Calculated properties

HISS predicts that V_O with NH added, near the amorphous HfO₂/amorphous SiO₂ interface (within non-crystalline SiO₂, 5.5 Å from interface no. 1) (remark: one site in one model; shallow levels aren't counted) has a stable charge state at the VBM of amorphous HfO₂ of 2 e and a thermodynamically stable charge state for EF at the a-HfO₂ CBM of 0.00 e. RPBE//rev-vdW-DF2 predicts that dmap adsorbed on Ni-terminated δ-Ni2Si(100) (axes b < a < c) precovered with 15.3 Si per nm² (1.05 nm² cell, dmap: 1-dimethylamino-2-propoxide) (remark: the same calculation in rev-vdW-DF2 missed its lab check on clean surfaces) has an energy of formation from CH₄(g), H₂O(g), NH₃(g) and H₂(g) of 5.16 eV and a coverage-induced change in adsorption energy from the clean surface (positive if weaker) of -0.08 eV. r2SCAN gives heavily doped Si (Fd-3m) with V substituting for 0.781% of the host atoms (3.9×10²⁰ cm⁻³) (neutral dopants in a periodic supercell, undoped r2SCAN lattice parameters) (remark: not checked against measurements) a theoretical lattice-strain contribution to the doping-induced band gap change of 0.004 eV. HSE06 predicts that indium interstitial near the heterointerface of an amorphous Al₂O₃ film on amorphous InGaZn₄O₇ (4.6 Å into the amorphous Al2O3 from interface 1, bonded to 5 O at charge +3, bonded to 1 Al + 3 O at charge +1) (remark: one site in one model; this method missed its lab check) has an isotropic 115In hyperfine parameter at the most spin-polarized atom in charge state +2 of 10615.9 MHz. r2SCAN predicts that an indium vacancy defect complexed with a tin substitutional on indium in cubic InP [#216] (in the q = -2 charge state) (remark: such values missed their lab check, which had only other elements; one k-point can split like atoms by about 0.3 eV) has a P 2p initial-state CLS (binding-energy scale, perfect-crystal reference) of one atom at a distance of 1.2 Å from the defect centre of -0.54 eV, a P 2p binding-energy shift from the defect-free crystal in the initial-state approximation (average of 2 atoms 3.0 Å from the defect center) of -0.97 eV, a P 2p binding-energy shift from the defect-free crystal in the initial-state approximation (average of 2 atoms 3.3 Å from the defect center) of -0.12 eV, an In 3d binding-energy shift from the defect-free crystal in the initial-state approximation (average of 2 atoms 3.4 Å from the defect center) of -0.46 eV, an In 3d binding-energy shift from the defect-free crystal in the initial-state approximation (average of 2 atoms 3.6 Å from the defect center) of -0.52 eV and a P 2p initial-state CLS (binding-energy scale, perfect-crystal reference) of one atom at a distance of 4.0 Å from the defect centre of -1.01 eV. RPBE on rescaled rev-vdW-DF2 geometries gives near-surface diffusion of P deeper into Ni/Si-terminated NiSi(111) (axes b < a < c, 1.3 P atoms/nm², from its most stable site up to 2.15 Å deep to that 2.15 to 4.3 Å deep) (remark: not checked against measurements; metastable, as a structure with a displaced host atom lies over 1 eV lower; the saddle leads to a state with a displaced host atom; not the effective barrier, as the route passes a lower minimum that would trap the atom) an energy of the saddle point relative to the starting site, without zero-point energy of 1.02 eV. HSE06 predicts that an interstitial manganese atom complexed with gold at a substitutional site in diamond cubic Si (charge 0, spin 2, about Cs symmetry, nucleus: Mn with 9 Si at 2.50 to 2.77 Å and 1 Au at 2.54 Å, part of the defect and with the most spin) (remark: transition-metal guests' couplings missed their lab check; sensitive to the k-mesh; rough, as it's sensitive to the k-mesh; the orbital term is left out, and may be large) has an isotropic ⁵⁵Mn HFC a_iso of -58.3 MHz and a dipolar part T of the ⁵⁵Mn hyperfine interaction (A∥ = a_iso + 2T) of 2.33 MHz. LDA gives wurtzite GaN with Mg on 8.33% of the cation sites and Si on 8.33% of the cation sites ((0001) film at 0% biaxial strain, one quasi-random Ga40Mg4Si4N48 cell, uniform polarization reversal through the layered hexagonal structure) (remark: the same calculation in r2SCAN+rVV10 missed its lab check; real films switch at far lower fields) an intrinsic coercive field from the maximum slope of the switching path, forward of 44.3 MV/cm and an intrinsic switching field from the maximum slope of the energy path, backward of 42.5 MV/cm. B3LYP-D4/C-PCM predicts that the third transition state in the aqueous cleavage of the Zn-O bond of Zn(OH)(H2O)2-OZn(OH)(H2O)2 (a cluster model of an oxide of In, Ga, Zn or Sn, such as IGZO or ITO) by two HF (3 further explicit waters, etchant at 1 mol/L, its parts already together, a path on which the metal first binds the new group; at this point: H transfer) has a Zn–O distance to the leaving group of 2.080 Å and a magnitude of the imaginary vibrational frequency of 476 cm-1. HSE06 gives O on P's site next to Zn on Ga's site in zinc-blende GaP [F-43m] (charge -1, spin 1/2, about Cs symmetry, nucleus: P with 4 Ga at 2.35 to 2.38 Å, 2.38 Å from the atom with the most spin, mean of 2 alike) (remark: this charge is never the stable one; the isotropic part lacks core polarization) an A_iso(³¹P) of 114 MHz and an axial hyperfine parameter b of phosphorus-31 (with A∥ = a + 2b) of 14.4 MHz. HISS + one-dimensional multiphonon theory with HSE06 coupling gives a beryllium substitutional on silicon in zinc-blende SiC (total magnetic moment 2 μB for q = 0 and 1 μB for q = -1) (remark: the spin is unsure; the carrier changes its orbital on the way; from an extrapolated curve; such values missed their lab check badly, and real capture can be far faster) a direct non-radiative multiphonon capture cross-section for electrons at 300 K, defect initially in charge state 0 of 3.8e-20 cm². transition-state theory on RPBE//r2SCAN+rVV10 predicts that the reaction CH3* + H* → CH4(g) (recombinative desorption) at two top atoms that face each other across a trough (Ga-CH3 and Sb-H) on otherwise clean GaSb(110) (1.58 nm² cell) (remark: r2SCAN+rVV10 missed its lab check on barriers) has a log₁₀ of the first-order rate constant for barrier crossing at 400 °C, in s⁻¹ of 4.3, a log₁₀ of the first-order rate constant for barrier crossing at 550 °C, in s⁻¹ of 5.8 and a log₁₀ of the first-order rate constant for barrier crossing at 700 °C, in s⁻¹ of 6.8.